DFT results

| formula | space group | functional | result |
|---|---|---|---|
| Zn5Pd3 | Fmmm | r²SCAN | real part of the relative permittivity at 633 nm -10; imaginary part of the dielectric constant at a wavelength of 633 nm 8.3 |
| WSr2Rb2O6 | C2/m | HSE06 | calculated E_gap 4.67 eV |